DFT (r2SCAN) gives La3Y2 (space group R-3m) a shortest La–Y bond length of 3.68 Å.